hybrid DFT (HSE06) gives In₂Te₅(I) a theoretical direct gap Eg^dir of 1.64 eV and a theoretical band-gap energy (incl. SOC) of 1.23 eV.

DFT (r2SCAN) predicts that ScGa(BO3)2 (space group R-3) has a theoretical direct gap Eg^dir of 5.14 eV.

hybrid DFT (HSE06) gives orthorhombic AlSmSrO₄ (space group Cmcm) (remark: 4f levels left out) a theoretical direct gap Eg^dir of 4.59 eV and a theoretical band-gap energy (incl. SOC) of 4.59 eV.

hybrid DFT (HSE06) predicts that orthorhombic ZnCd₂S₃ (space group Imm2) has a theoretical direct gap Eg^dir of 2.37 eV and a theoretical band-gap energy (incl. SOC) of 2.35 eV.

hybrid DFT (HSE06) gives trigonal ZnMg₂P₂ (space group P3m1) a theoretical direct gap Eg^dir of 2.12 eV, a theoretical density of 3.18 g/cm³ and an energy relative to competing phases of 12 meV atom⁻¹.

hybrid DFT (HSE06) gives orthorhombic ZnMg₂S₃ (space group Cmc2₁) a theoretical direct gap Eg^dir of 4.19 eV.

DFT (r2SCAN) gives rhombohedral TiHCl (space group R-3m) a theoretical direct gap Eg^dir of 0.24 eV.

HSE06+D3 predicts that HoSeBr (space group Pmmn) (remark: 4f levels left out) has a theoretical direct gap Eg^dir of 3.08 eV and a theoretical band-gap energy (incl. SOC) of 2.94 eV.